First-principles data

| compound | symmetry | functional | result |
|---|---|---|---|
| Mo3Ir | Pm-3n | r2SCAN | mass density 13.00 g/cm³; formation energy ΔE_cp relative to the most competing phases 72 meV per atom; atomization energy per atom 6.08 eV atom⁻¹; electronic density of states at the Fermi level N(E_F) 1.09 per eV per atom |
| orthorhombic Al3BS6 | Pmn2_1, #31 | r2SCAN | mass density 2.16 g/cm³; formation energy ΔE_cp relative to the most competing phases 79 meV per atom; atomization energy per atom 4.45 eV atom⁻¹ |
| Cu2CdSiTeSe3 | Cm | r²SCAN+rVV10 | mass density 5.61 g/cm³; formation energy ΔE_cp relative to the most competing phases 18 meV per atom; atomization energy per atom 3.51 eV atom⁻¹ |
| trigonal Cu3Se4 | P-3m1, #164 | r²SCAN+rVV10 | mass density 6.01 g/cm³; formation energy ΔE_cp relative to the most competing phases 102 meV per atom; atomization energy per atom 3.38 eV atom⁻¹; electronic density of states at the Fermi level N(E_F) 0.45 per eV per atom |
| monoclinic Na4Pd2TeSe2S | Cm, #8 | vdW-DF3-opt2 | mass density 4.56 g/cm³; formation energy ΔE_cp relative to the most competing phases 40 meV per atom |
| monoclinic MnFeSi2 | P2_1, #4 | r2SCAN | mass density 6.11 g/cm³; formation energy ΔE_cp relative to the most competing phases 36 meV per atom; atomization energy per atom 4.60 eV atom⁻¹; electronic density of states at the Fermi level N(E_F) 0.48 per eV per atom |
| tetragonal CdBe4Te5 | I-4m2, #119 | r²SCAN+rVV10 | mass density 5.28 g/cm³; formation energy ΔE_cp relative to the most competing phases 34 meV per atom; atomization energy per atom 3.36 eV atom⁻¹ |
| monoclinic Pd5Te2 | C2/m, #12 | r2SCAN | mass density 10.67 g/cm³; formation energy ΔE_cp relative to the most competing phases 32 meV per atom; atomization energy per atom 3.85 eV atom⁻¹; electronic density of states at the Fermi level N(E_F) 0.53 per eV per atom |
| FeNiB2 | I41md | r2SCAN | mass density 7.04 g/cm³; formation energy ΔE_cp relative to the most competing phases 9 meV per atom; atomization energy per atom 5.68 eV atom⁻¹; electronic density of states at the Fermi level N(E_F) 0.40 per eV per atom |
| tetragonal YCo2Si2 | I4/mmm, #139 | PBEsol | mass density 6.15 g/cm³; formation energy ΔE_cp relative to the most competing phases -76 meV per atom; electronic density of states at the Fermi level N(E_F) 0.54 per eV per atom |
| orthorhombic Cs2Cu2GeTe4 | Ibam, #72 | r2SCAN | mass density 5.34 g/cm³; formation energy ΔE_cp relative to the most competing phases 25 meV per atom; atomization energy per atom 3.02 eV atom⁻¹ |
| trigonal ZnSn4Te5 | P3m1, #156 | r²SCAN+rVV10 | mass density 6.13 g/cm³; formation energy ΔE_cp relative to the most competing phases 30 meV per atom; atomization energy per atom 3.08 eV atom⁻¹ |